4H-SiC, sulfur-beryllium pair (S_C–Be_Si), 4H polytype, charge +1, spin 1/2, on the hexagonal site of Si and the quasi-cubic site of C, about C1 symmetry, nucleus: S with 1 Be at 2.09 Å and 3 Si at 2.17 to 2.19 Å, part of the defect, 3.08 Å from the atom with the most spin | r2SCAN on HSE06 geometries (remark: the isotropic part lacks core polarization) | isotropic ³³S hyperfine constant 5.39 MHz | anisotropic ³³S hyperfine parameter b (A∥ = a + 2b) 2.80 MHz
wurtzite GaN [P63mc], Fe on Ga's site next to S on N's site, charge +1, spin 5/2, about C3v symmetry, nucleus: S with 3 Ga at 2.26 Å and 1 Fe at 2.29 Å, part of the defect, 2.29 Å from the atom with the most spin | HSE06 hybrid DFT (remark: the isotropic part lacks core polarization) | isotropic ³³S hyperfine constant 11.9 MHz | anisotropic ³³S hyperfine parameter b (A∥ = a + 2b) 2.05 MHz
C [Fd-3m], hydrogen-sulfur pair (H_i–S_C), charge 0, spin 1/2, about Cs symmetry, nucleus: S with 1 H at 1.28 Å and 4 C at 1.71 to 1.78 Å, part of the defect and with the most spin | PBEsol on HSE06 geometries (remark: the isotropic part lacks core polarization) | isotropic ³³S hyperfine constant 73.3 MHz | anisotropic ³³S hyperfine parameter b (A∥ = a + 2b) 21.3 MHz
β-Ga2O3, sulfur-beryllium pair (S_O–Be_Ga), charge 0, spin 1/2, on the Ga site with 4 O at a mean 1.84 Å and the O site with 3 Ga at a mean 1.91 Å, about Cs symmetry, nucleus: S with 1 Be at 2.17 Å and 2 Ga at 2.32 Å, part of the defect and with the most spin | PBEsol on HSE06 geometries (remark: this charge is never the stable one; the isotropic part lacks core polarization) | isotropic ³³S hyperfine constant 19.4 MHz | anisotropic ³³S hyperfine parameter b (A∥ = a + 2b) 62.3 MHz
baddeleyite-type HfO2, sulfur-carbon pair (S_O–C_O), charge +1, spin 1/2, on the O site with 3 Hf at a mean 2.08 Å and the O site with 3 Hf at a mean 2.08 Å, about C1 symmetry, nucleus: S with 1 C at 1.72 Å and 4 Hf at 2.42 to 3.06 Å, part of the defect, 1.72 Å from the atom with the most spin | PBEsol on HSE06 geometries (remark: the isotropic part lacks core polarization) | isotropic ³³S hyperfine constant -2.08 MHz | anisotropic ³³S hyperfine parameter b (A∥ = a + 2b) 12.2 MHz
AlN, sulfur-lithium pair (S_N–Li_Al), charge 0, spin 1/2, about Cs symmetry, nucleus: S with 1 Li at 2.17 Å and 3 Al at 2.19 to 2.26 Å, part of the defect, 3.12 Å from the atom with the most spin | r2SCAN on HSE06 geometries (remark: the isotropic part lacks core polarization) | isotropic ³³S hyperfine constant 11.8 MHz | anisotropic ³³S hyperfine parameter b (A∥ = a + 2b) 4.78 MHz